DFT results

* the second transition state in the aqueous oxidation of the Si-Ge bond of SiH2(OH)-GeH3 (a cluster model of SiGe) by H2O2 with HF, 3 further explicit waters, etchant at 1 mol/L, its parts already together, multistep oxidation; at this point: Ge-O forms, Si-Ge breaks, O-O breaks and 3 H transfers: ωB97M-V/SMD//B3LYP-D4 Si-Ge Wiberg bond order (bond to the leaving group) 0.72, IAO partial charge of the central Si 1.01 e, intrinsic atomic orbital (IAO) charge of the departing germanium 0.12 e
* the first transition state in the aqueous oxidation of the Si-Ge bond of Si(GeH3)2(OH)-GeH3 (a cluster model of SiGe) by peracetic acid with HF, 3 further explicit waters, etchant at 1 mol/L, its parts already together, multistep oxidation; at this point: Si-O forms and H transfer: ωB97M-V/SMD//B3LYP-D4 Si-Ge Wiberg bond order (bond to the leaving group) 0.92, IAO partial charge of the central Si 0.72 e, intrinsic atomic orbital (IAO) charge of the departing germanium 0.19 e, bond order (Wiberg) of the nascent Si–O bond 0.24
* second activated complex formed when an aqueous NH2O⁻ ion cleaves the silicon–germanium bond of the SiGe model compound Si(GeH3)2(OH)-GeH3, 3 further explicit waters, etchant at 1 mol/L, associative path; at this point: Si-Ge breaks: ωB97M-V/SMD//B3LYP-D4 (remark: the vibrations don't confirm a saddle) Si-Ge Wiberg bond order (bond to the leaving group) 0.25, IAO partial charge of the central Si 1.04 e, intrinsic atomic orbital (IAO) charge of the departing germanium -0.31 e